Calculated properties

W(110) deposited on α-cristobalite-type SiO2(001) / r2SCAN+rVV10 / interfacial distance: 1.58 angstrom
Im-3m Mo(110) on R-3m Bi(0001), fit 3 / r2SCAN+rVV10 / work of separation: 2.09 J/m^2 / shortest interfacial contact distance: 2.86 angstrom / Φ(Mo) − Φ(Bi): 0.528 eV